Computed values

Task: estimate the PET-MAD-S 1.6 (machine-learned potential) result for AgIn5S8 [P-42m].
Answer: C44 17.15 GPa, Voigt-Reuss-Hill Poisson ratio ν_VRH 0.306, longitudinal wave velocity of the polycrystalline aggregate 3.429 km/s, isotropic aggregate VS 1.812 km/s and ΘD (elastic) 204.1 K

Task: estimate the GGA-PBEsol result for Cs2RbPF6 [Fm-3m, #225].
Answer: C44 7.08 GPa, Voigt-Reuss-Hill Poisson ratio ν_VRH 0.346, longitudinal wave velocity of the polycrystalline aggregate 3.472 km/s, isotropic aggregate VS 1.685 km/s and ΘD (elastic) 208.1 K

Q: What does MACE-MPA-0 (machine-learned potential) give for Ta4MoPd [P4/mmm, #123]?
A: The C44 is 69.88 GPa, the Voigt-Reuss-Hill Poisson ratio ν_VRH is 0.374, the longitudinal wave velocity of the polycrystalline aggregate is 4.570 km/s, the isotropic aggregate VS is 2.050 km/s and the ΘD (elastic) is 266.1 K.

Task: estimate the HSE06+D3(BJ) result for K2ThBr6 [P-31m].
Answer: C44 3.09 GPa, max. Γ phonon freq. (computed cell) 180.9 cm-1 and Voigt-Reuss-Hill Poisson ratio ν_VRH 0.336

Task: estimate the SG4 result for Sr3SbBr3 [Pm-3m, #221].
Answer: C44 11.08 GPa, Voigt-Reuss-Hill Poisson ratio ν_VRH 0.244, longitudinal wave velocity of the polycrystalline aggregate 3.546 km/s, isotropic aggregate VS 2.062 km/s and ΘD (elastic) 204.6 K

Task: estimate the MACE-MPA-0 (machine-learned potential) result for WAg5 [R32, #155].
Answer: C44 32.56 GPa, Voigt-Reuss-Hill Poisson ratio ν_VRH 0.330, longitudinal wave velocity of the polycrystalline aggregate 3.874 km/s, isotropic aggregate VS 1.951 km/s and ΘD (elastic) 251.2 K

Task: estimate the SevenNet-l3i5 (machine-learned potential) result for CsIrTe2 [R-3m].
Answer: C44 16.70 GPa, Voigt-Reuss-Hill Poisson ratio ν_VRH 0.333, longitudinal wave velocity of the polycrystalline aggregate 3.050 km/s, isotropic aggregate VS 1.527 km/s and ΘD (elastic) 162.2 K

Task: estimate the GGA-PBEsol result for NaCuSe [P63/mmc, #194].
Answer: C44 14.00 GPa, Voigt-Reuss-Hill Poisson ratio ν_VRH 0.277, longitudinal wave velocity of the polycrystalline aggregate 3.997 km/s, isotropic aggregate VS 2.220 km/s and ΘD (elastic) 272.4 K

Q: What does PET-OMAD-S (machine-learned potential) give for B7P4Sb3 [R3m, #160]?
A: The C44 is 84.23 GPa, the Voigt-Reuss-Hill Poisson ratio ν_VRH is 0.210, the Vickers hardness HV from an empirical formula is 14.39 GPa, the longitudinal wave velocity of the polycrystalline aggregate is 7.398 km/s, the isotropic aggregate VS is 4.483 km/s and the ΘD (elastic) is 610.1 K.

Q: What does PET-OMat-S (machine-learned potential) give for Co2TaSi2 [I4/mmm, #139]?
A: The C44 is 90.16 GPa, the Voigt-Reuss-Hill Poisson ratio ν_VRH is 0.304, the longitudinal wave velocity of the polycrystalline aggregate is 5.977 km/s, the isotropic aggregate VS is 3.173 km/s and the ΘD (elastic) is 451.7 K.

Task: estimate the GGA-PBEsol result for ordered Hg0.4Zn0.6Se0.8Te0.2 [R3m, #160].
Answer: C44 17.60 GPa, Voigt-Reuss-Hill Poisson ratio ν_VRH 0.339, longitudinal wave velocity of the polycrystalline aggregate 3.498 km/s, isotropic aggregate VS 1.725 km/s and ΘD (elastic) 194.6 K

Q: What does PET-OMat-S (machine-learned potential) give for ordered Rb0.5Na0.5InSi [P4mm, #99]?
A: The C44 is 7.09 GPa, the Voigt-Reuss-Hill Poisson ratio ν_VRH is 0.305, the longitudinal wave velocity of the polycrystalline aggregate is 3.068 km/s, the isotropic aggregate VS is 1.625 km/s and the ΘD (elastic) is 174.7 K.

Task: estimate the PET-OMat-S (machine-learned potential) result for CaPtGeSi2 [I4mm, #107].
Answer: C44 33.98 GPa, Voigt-Reuss-Hill Poisson ratio ν_VRH 0.360, longitudinal wave velocity of the polycrystalline aggregate 4.492 km/s, isotropic aggregate VS 2.102 km/s and ΘD (elastic) 265.0 K

Q: What does MACE-MPA-0 (machine-learned potential) give for MgInGaHfO6 [R3, #146]?
A: The C44 is 68.43 GPa, the max. Γ phonon freq. (computed cell) is 645.2 cm-1, the ΔE_mix vs. R3 MgGa2HfO6 and R3 MgIn2HfO6 is 11.61 meV per atom, the Voigt-Reuss-Hill Poisson ratio ν_VRH is 0.308, the longitudinal wave velocity of the polycrystalline aggregate is 6.052 km/s and the isotropic aggregate VS is 3.187 km/s.

Task: estimate the GGA-PBEsol result for Ba2AgO4 [I4/mmm, #139].
Answer: C44 38.38 GPa, Voigt-Reuss-Hill Poisson ratio ν_VRH 0.301, longitudinal wave velocity of the polycrystalline aggregate 4.983 km/s, isotropic aggregate VS 2.657 km/s and ΘD (elastic) 352.9 K

Task: estimate the SevenNet-0 (machine-learned potential) result for LaFeCo2 [R-3m, #166].
Answer: C44 10.53 GPa, Voigt-Reuss-Hill Poisson ratio ν_VRH 0.348, longitudinal wave velocity of the polycrystalline aggregate 3.788 km/s, isotropic aggregate VS 1.828 km/s and ΘD (elastic) 234.8 K